Calculated properties

When BaF2 (Pnma) is measured, the density is 5.409 g/cm³ (orthorhombic). When BaF2 (Fm-3m) is measured, the cohesive energy is 5.31 eV per atom (heats of formation). r2SCAN+rVV10 gives PbCl2-type BaF2 a density of 5.54 g/cm³, an energy above competing phases of -831 meV/atom and a cohesive energy of 5.55 eV/atom.

PBEsol predicts that tetragonal In2Mg in I4/mmm has a volume of 23.6 Å³/atom.

r2SCAN predicts that tetragonal GeHScV in I4/mmm has a net moment of 0.00 μB/atom.

r2SCAN+rVV10 predicts that monoclinic AlGa6Zn in Pm has a highest plasma frequency of any direction of 6.99 eV and a difference between the highest and the lowest plasma frequency of 3.98 eV.

r2SCAN predicts that orthorhombic AlBBeTi2 in Pmma has a density of 3.88 g/cm³, an energy above competing phases of 70 meV/atom, a cohesive energy of 5.11 eV/atom and a states at Fermi level of 0.44 per eV per atom.

r2SCAN gives cubic PPb in Fm-3m a volume of 24.0 Å³/atom.

r2SCAN+rVV10 predicts that trigonal KNb6S8 in P-3 has a net moment of 0.00 μB/atom.

r2SCAN predicts that double perovskite NbO6ScSr2 in P21/c has a density of 5.19 g/cm³, an energy above competing phases of -64 meV/atom and a cohesive energy of 6.53 eV/atom.

HSE06 predicts that hexagonal AlF4K in P-62m has a calculated band gap of 9.31 eV.

r2SCAN gives rhombohedral NaPb6S7 in R-3 a net moment of 0.00 μB/atom.

LDA predicts that orthorhombic B2TaW in Amm2 has an energy of formation of -0.65 eV/atom.

the Wannier-Mott model (on r2SCAN's masses and permittivity) predicts that monoclinic Ga2HgTe4 in Pc has a radius of the exciton by the Wannier-Mott model of 51.8 Å and a binding energy of the exciton by the Wannier-Mott model of 0.015 eV.

Boltzmann equation in PET-OMat, on a structure that the potential relaxed and DFT didn't gives tetragonal CePt2Sn2Th in P-4m2 (temperature: 300) a share of the lattice thermal conductivity that is tunnelling between modes at 300 K by the Boltzmann equation in a learned potential of 4 %, a share of the heat-carrying phonons' scattering that is by four-phonon collisions at 300 K by the Boltzmann equation in a learned potential of 10 % and a free path beyond which half of the heat is carried at 300 K by the Boltzmann equation in a learned potential of 22.5 nm.

r2SCAN+rVV10 predicts that orthorhombic InLiO4Si in Pnma has a density of 4.65 g/cm³, an energy above competing phases of -11 meV/atom and a cohesive energy of 5.47 eV/atom.

r2SCAN gives orthorhombic BaKO4V in Pnma an energy of formation of -2.89 eV/atom.

r2SCAN+rVV10 predicts that monoclinic S8Sb5Tl in Pc has a lowest optical vibration of 23 cm⁻¹ and a highest vibration at Γ, with the longitudinal shift of 355 cm⁻¹.